Simulation summary

chlorine-passivated Si₀.₅Ge₀.₅(100)-2×1 surface with a single Cl bonded to every dimer atom, etch step (*Ge)GeCl3 + HCl(g) → *GeH + GeCl4(g) (HCl breaking the last Ge-Ge back bond; once the site has reacted with 2 Cl2), before its 2.57 Å bond breaks, the reacting Ge has bonded neighbors Cl at 2.17, 2.17, 2.18 Å and Ge at 2.57 Å, simulation cell area 1.22 nm² / r²SCAN+rVV10 (remark: includes the strain of a crowded layer; one random arrangement of the alloy) / barrier ZPE correction (referenced to the adsorbed initial state) -0.05 eV / ZPE correction to ETS (referenced to the separated reactants) -0.03 eV / ZPE(adsorbed reactant state) − ZPE(separated reactants) 0.02 eV